{"formula": "adsorbate-free TiC(100)", "case": "recoil ejection of Ti from the surface, kick along the outward normal to the Ti atom, which has 5 Ti-C bonds to the surface and lies 0.10 Å below the highest atom, 0.75 nm² cell at 0 K", "xc": "r²SCAN molecular dynamics", "remark": "not checked against measurements; the free atom's calculated spin isn't the real one's", "outward kinetic energy left to the Ti once it has escaped (estimated after a recoil of 16.11 eV) [eV]": 0.10, "outward kinetic energy left to the Ti once it has escaped (estimated after a recoil of 17 eV) [eV]": 0.85, "outward kinetic energy left to the Ti once it has escaped (estimated after a recoil of 19.14 eV) [eV]": 3.23}